Computed values

## RuCu4Al10 [R-3m], Cd substituting for Al (site 5 of 5), 10% Cd
DFT-PBE results
density of states within about 0.4 eV of the Fermi level: 0.343 states/eV per atom

## Ti [Cmmm, orthorhombic], at a (10-10) biaxial strain of +3%
DFT-PBEsol results
density of states within about 0.4 eV of the Fermi level: 1.184 states/eV per atom

## Pb2Si3Ge5 [I-4m2], P substituting for Ge (site 1 of 3), 10% P
DFT-PBEsol results
density of states within about 0.4 eV of the Fermi level: 0.205 states/eV per atom

## TaMnB4 [R3m], neutral Mn vacancy, under +1% of biaxial strain in the (0001) plane, 24-atom cell
DFT-PBEsol results
density of states within about 0.4 eV of the Fermi level: 0.401 states/eV per atom
spin polarisation near the Fermi level: 4.06 %
net spin moment of the cell: 0.320 μB
largest spin moment on one atom: 0.123 μB

## ordered Hf0.5Zr0.25Ti0.25N [P2/m, monoclinic], neutral vacancy on the hafnium sublattice (site 2 of 2), 32 atoms per supercell
DFT-r2SCAN results
density of states within about 0.4 eV of the Fermi level: 0.319 states/eV per atom

## TiN
rSCAN results
density of states within about 0.4 eV of the Fermi level: 0.411 states/eV per atom

## ordered LiFeP0.5As0.5 [P4mm, tetragonal], carbon dopant on a phosphorus site, 1-in-4 replacement
DFT-PBE results
density of states within about 0.4 eV of the Fermi level: 0.514 states/eV per atom
spin polarisation near the Fermi level: -28.02 %
net spin moment of the cell: 2.924 μB
largest spin moment on one atom: 0.928 μB

## FeAg [P4/mmm, tetragonal]
DFT-PBE results
density of states within about 0.4 eV of the Fermi level: 0.922 states/eV per atom
spin polarisation near the Fermi level: -67.76 %
largest spin moment on one atom: 2.833 μB

## Bi2Ta3NbGe4Sb2 [I4mm]
DFT-PBE results
density of states within about 0.4 eV of the Fermi level: 0.303 states/eV per atom

## ScTiN2 [P4/mmm, tetragonal]
DFT-PBEsol results
density of states within about 0.4 eV of the Fermi level: 0.281 states/eV per atom
energy of mixing from TiN and ScN in the Fm-3m structure: 29.04 meV/atom

## rock-salt InN [Fm-3m, cubic]
DFT-PBEsol results
density of states within about 0.4 eV of the Fermi level: 0.028 states/eV per atom

## NbPt2Al3 [Pmc21], Pd substituting for Pt (9-fold site), 25% Pd
DFT-PBE results
density of states within about 0.4 eV of the Fermi level: 0.463 states/eV per atom

## HfZr4Ta3S16 [P3m1, trigonal]
PBE+D3(BJ) results
density of states within about 0.4 eV of the Fermi level: 0.270 states/eV per atom
energy of mixing from HfZrS4 and ZrTaS4 in the P-3m1 structure: 5.855 meV/atom

## ordered Ba0.75Sr0.25 [Fm-3m, cubic]
DFT-PBEsol results
density of states within about 0.4 eV of the Fermi level: 1.444 states/eV per atom
shear modulus (Hill average): 6.13 GPa
Young's modulus (Hill average): 15.26 GPa
energy of mixing from Ba and Sr in the Im-3m structure: 3.770 meV/atom
Poisson's ratio (Hill average): 0.245
longitudinal speed of sound in a polycrystal: 2.221 km/s

## FeNiB2 [Pmn21, orthorhombic], sulfur dopant on a boron site (next to 2 B, 3 Fe and 4 Ni), 1-in-16 replacement
r2SCAN+rVV10 results
density of states within about 0.4 eV of the Fermi level: 0.458 states/eV per atom

## In3Al3P3Sb2As [Pmm2, orthorhombic]
DFT (LDA) results
density of states within about 0.4 eV of the Fermi level: 0.049 states/eV per atom